Computed values

With B3LYP-D4/C-PCM with no outer waters, we obtain for the uncharged aqueous species [Zr(C₅H₈NO₂)(OH)₃(H₂O)] (distorted octahedral, singlet, ligand bound by 1 amine N and 1 carboxyl O; ligand, in any protonation state: L-prolinate) a max. harmonic vib. freq. of 3849 cm⁻¹.
Calculations on the uncharged aqueous species [Ga(NO₃)₃(H₂O)₃] (octahedral, singlet, ligand bound by 3 O; ligand, in any protonation state: nitrate) with B3LYP-D4/C-PCM with no outer waters yield a max. harmonic vib. freq. of 3752 cm⁻¹.
Calculations on aqueous [WO2(C6H5O)(OH)2]⁻ (trigonal bipyramidal, singlet, ligand bound by 1 phenolic O; ligand, in any protonation state: phenolate) with B3LYP-D4/C-PCM with no outer waters yield a max. harmonic vib. freq. of 3796 cm⁻¹.
With B3LYP-D4/C-PCM with no outer waters, we obtain for aqueous-phase [TiO(C₉H₇NO)(H₂O)₄]2+ (distorted octahedral, singlet, ligand bound by 1 phenolic O, protonated at ring N; ligand, in any protonation state: 8-hydroxyquinolinate) a max. harmonic vib. freq. of 3828 cm⁻¹.